* ZnPd$_{2}$Sc (#123): PBEsol lowest optical phonon at the zone centre (negative if imaginary) 118.7 cm⁻¹, resistivity from phonons at 300 K (in the basal plane) 27.90 μΩ cm, resistivity from phonons at 300 K (along c) 9.141 μΩ cm, electron-phonon coupling constant λ 0.291, electrons' mean free path at 300 K 7.744 nm
* HfZrCu2 (P4mm), on the lattice of HfZrAg2: r²SCAN resistivity from phonons at 300 K (in the basal plane) 28.92 μΩ cm, resistivity from phonons at 300 K (along c) 52.67 μΩ cm, electron-phonon coupling constant λ 0.491, electrons' mean free path at 300 K 4.127 nm
* Hg$_{2}$BeSe$_{2}$Te (#44): PBEsol formation energy -0.31 eV/atom
* MoWNb$_{2}$C$_{4}$ (#156): PBEsol formation energy -0.22 eV/atom
* ordered Ga$_{0.5}$Al$_{0.5}$N (#166), +1.5% shear, axes [0001] and [1$\bar{1}$00]: DD-r2SCANH theoretical smallest direct gap 4.620 eV
* InScSe$_{2}$O$_{6}$F$_{2}$ (#6): r2SCAN+D3(BJ)-ATM hole mass (harmonic mean over directions) 1.848 m_e
* LiSn2Cl5 (P1): HSE06 transverse speed of sound in a polycrystal 1.140 km/s, elastic Debye temperature 121.0 K
* Al$_{2}$Ga$_{3}$P$_{2}$Sb$_{3}$ (#160): PBEsol (remark: doubtful: the gap is so narrow that the bands may be crossed or inverted) theoretical band gap 0.12 eV
* MoTa$_{4}$Nb$_{3}$ (#123): WC (remark: doubtful: it includes the strain energy of another functional's geometry) formation energy -0.04 eV/atom
* Sn$_{2}$Sr$_{3}$Li$_{4}$N$_{6}$ (#12): LAK (remark: doubtful) hole mass (harmonic mean over directions) 0.800 m_e
* KGeSb (#160): PBEsol formation energy -0.26 eV/atom
* Zn$_{3}$PbSe$_{2}$Te$_{2}$ (#160), in the HgZn$_{3}$Se$_{2}$Te$_{2}$ lattice: PET-OMat-S (machine-learned potential) (remark: without LO-TO splitting) highest zone-center phonon frequency 217 cm-1